formula & space group & system & method & remark & result \\
\hline
reaction BiF$_{2}$⁺(g) → BiF⁺(g) + F(g) & - & - & ωB97M-V//ωB97X-D3(BJ) & not checked against measurements & 0 K dissociation energy 3.42 eV \\
amorphous In-Ga-Zn oxide (In:Ga:Zn = 2:2:1) & - & In atom (bonded to 5 O; 3.27 Å from the defect) at interstitial H (charge -1; as a hydroxyl; nearest metals Zn at 2.5 Å, In at 2.7 Å, Zn at 2.7 Å, In at 3.0 Å and Ga at 3.1 Å) & r²SCAN & not checked against measurements; a learned potential made the glass; metals trap two of the electrons, and in HSE06 such forms are almost never as stable as charge +1; without the cell's charged background, about 0.2 eV higher per unit of positive charge; with the core hole its sign may differ & initial-state chemical shift of the In 1s binding energy from its mean in the defect-free film 0.14 eV; initial-state contribution to the In 1s binding energy shift, referenced to the same atom with no defect present 0.04 eV \\
the reaction Ti(NH2)Br* + H* → Ti(NH2)* + HBr* on N/Ti-terminated TiN(100) & - & - & harmonic transition-state theory on r2SCAN+rVV10//rev-vdW-DF2 & the same calculation in rev-vdW-DF2 missed its lab check on barriers; freeing the products takes more than this barrier; a lower minimum lies just before the saddle; a reactant or product has no intact minimum & log10 of the forward rate constant in s⁻¹ at 200 °C, per site at unit coverages -19.3; log10 of the forward rate constant in s⁻¹ at 300 °C, per site at unit coverages -13.6; log10 of the forward rate constant in s⁻¹ at 400 °C, per site at unit coverages -9.5 \\
gas-phase reaction SiH3Br → SiHBr + H2 & - & - & rev-vdW-DF2//PBE0-D3(BJ) & not checked against measurements & Δ$_{r}$H(298 K) 173.4 kJ mol⁻¹ \\
ZrSiO$_{4}$ & I4$_{1}$/amd & H$_\text{i}$ & HSE06 & a lower state may be missing; the host's gap may be too narrow & ε(+/-) − E$_{v}$ 4.71 eV; E$_{c}$ − ε(+/-) 1.73 eV \\
reaction MoO2Cl2* + SiCl3* → MoO2Cl* + SiCl4* on Mo/Si-terminated tetragonal MoSi2(110) & - & - & harmonic transition-state theory on r2SCAN+rVV10//rev-vdW-DF2 & the same calculation in rev-vdW-DF2 missed its lab check on barriers & log10 of the forward rate constant in s⁻¹ at 200 °C, per site at unit coverages 4.2; log10 of the forward rate constant in s⁻¹ at 300 °C, per site at unit coverages 5.8; log10 of the forward rate constant in s⁻¹ at 400 °C, per site at unit coverages 6.9; log10 of the reverse rate constant in s⁻¹ at 300 °C, per site at unit coverages 10.1 \\
α-cristobalite SiO$_{2}$(101) with 4.9 Q³ silanols/nm² & - & C atom (in C10H11HfO; bonded to H, 2 C and Hf; one of 10 alike) of the adsorbed product of the step O-Hf(C5H5)2Cl* + H2O → O-Hf(C5H5)2(OH)* + HCl (earlier: HfCp2Cl2 binds at O-H and loses Cl as HCl), adsorbed at a surface density of 0.61 × 10¹⁴ per cm² & r2SCAN ΔSCF on r2SCAN+rVV10 geometries & its lab check passed, but had no case like this; the product may have lower forms & C 1s core-level binding energy (CLBE, from the surface's pre-adsorption vacuum level, aligned to one measured peak) 290.35 eV \\
fcc Ir(111) / δ-Ni2Si(010) junction & - & lower crystal first, 11:2 ratio of surface cells, max. strain 2%, 1° between close-packed directions of adjacent crystals & r²SCAN & an idealized interface & Ir–Ni$_{2}$Si interlayer spacing (Ir bottom, Ni$_{2}$Si top) 2.11 angstrom; d$_{min}$(Ir–Si) across the lower Ir/upper Ni$_{2}$Si interface 2.39 angstrom; d$_{min}$(Ir–Ni) across the lower Ir/upper Ni$_{2}$Si interface 2.43 angstrom \\